First-principles data

Compound; Space group; Method; Mean Bader charge (Ca) [e]; Mean Bader charge (Fe) [e]; Mean Bader charge (Pt) [e]; Mean Bader charge (Ge) [e]
Ca2FePt3Ge4; P-4m2; DFT (r2SCAN); 1.45; 0.36; -1.25; 0.12